DFT results

* alpha-quartz O2Si, P–O defect pair (P_Si–O_i), charge 0, spin 1/2, about C2 symmetry, nucleus: Si with 4 O at 1.61 to 1.62 Å, 3.26 Å from the atom with the most spin, mean of 2 alike: r²SCAN on HSE06 geometries (remark: the isotropic part lacks core polarization) Fermi-contact hyperfine coupling a for silicon-29 -0.03 MHz, axial component b of the ²⁹Si hyperfine tensor (A∥ = a + 2b) -0.35 MHz
* diamond cubic Si, Al–Pt defect pair (AlSi–PtSi), charge 0, spin 1/2, about C1 symmetry, nucleus: Si with 4 Si at 2.35 to 2.36 Å, 3.78 Å from the atom with the most spin: HSE06 hybrid DFT (remark: the isotropic part lacks core polarization) Fermi-contact hyperfine coupling a for silicon-29 -16.1 MHz, axial component b of the ²⁹Si hyperfine tensor (A∥ = a + 2b) -3.55 MHz
* beta-N4Si3 in P63/m, Fe-on-Si substitution (FeSi), charge +1, spin 5/2, about Cs symmetry, nucleus: Si with 4 N at 1.72 to 1.74 Å, 3.1 Å from the atom with the most spin, mean of 2 alike: HSE06 hybrid DFT (remark: a state with opposed spins is lower; not HSE06's ground state; the isotropic part lacks core polarization) Fermi-contact hyperfine coupling a for silicon-29 -4.75 MHz, axial component b of the ²⁹Si hyperfine tensor (A∥ = a + 2b) -0.54 MHz
* 4H-SiC in P63mc, vacancy of Si next to interstitial O, 4H polytype, charge -1, spin 1/2, on the hexagonal site of Si, about Cs symmetry, nucleus: Si with 4 C at 1.82 to 1.89 Å, 1.82 Å from the atom with the most spin, mean of 2 alike: PBEsol on HSE06 geometries (remark: the isotropic part lacks core polarization) Fermi-contact hyperfine coupling a for silicon-29 21.2 MHz, axial component b of the ²⁹Si hyperfine tensor (A∥ = a + 2b) 0.38 MHz